First-principles data

| Compound | Functional | Remark | Result |
|---|---|---|---|
| Si atom adsorbed on the Rh(211) surface | rev-vdW-DF2 | - | d(Si_ads–Rh_surf), shortest 2.36 angstrom |
| SiH2F2 adsorbed on Si-terminated MnP-type RhSi(011) (axes b < a < c) | rev-vdW-DF2 | some starts fell apart, so it may be short-lived | d(Si_ads–Rh_surf), shortest 2.41 angstrom; d(H_ads–Rh_surf), shortest 1.66 angstrom; intramolecular F–Si bond length of the adsorbed species 1.62 angstrom; d_max(Si-H) within the adsorbate 1.83 angstrom |